Computed values

When BCl3 adsorbed on 2×1 reconstruction of the Si$_{0.5}$Ge$_{0.5}$ (100) surface terminated with one chlorine per dimerized atom (1.22 nm² cell) is calculated with r2SCAN+rVV10 (remark: one random arrangement of the alloy), the closest B···Cl contact, B of the molecule to Cl of the surface is 3.30 angstrom.